Crystal  Symmetry  Functional  Imaginary part of the dielectric constant due to interband transitions at 3 eV  Imaginary part of the dielectric constant due to interband transitions at 5 eV
CaAg2Zn3  P6/mmm  DFT (r2SCAN)  7.0  5.7